Calculated properties

[SevenNet-l3i5 (machine-learned potential)] Li3Ag [Fm-3m]: formation energy = -0.17 eV/atom
[DFT (PBEsol)] Ca2ZnGe3H2 [Pm], -0.8% biaxial strain in the (100) plane: density of states within about 0.2 eV of the Fermi level = 0.037 states/eV per atom, energy relative to the unstrained cell = 1.068 meV/atom, mean in-plane stress, positive in tension = -1.252 GPa